When orthorhombic Lu4PdGe8 [Pmm2] is calculated with PBEsol, the lattice parameter a is 3.892 Å, the cell parameter along the b axis is 3.969 Å, the lattice parameter c is 16.02 Å, the ρ is 9.309 g/cc, the avg. NN distance r_NN is 2.669 Å and the shortest Pd nearest-neighbour distance is 2.400 Å.